- rutile TiO2 with 5 Sn for Ti in 8 formula units, one quasi-random cell, stress-free: HSE06 on r²SCAN+rVV10 geometries (remark: not checked against measurements) energy with respect to 0.375 rutile TiO2 + 0.625 rutile SnO2 79.2 meV per formula unit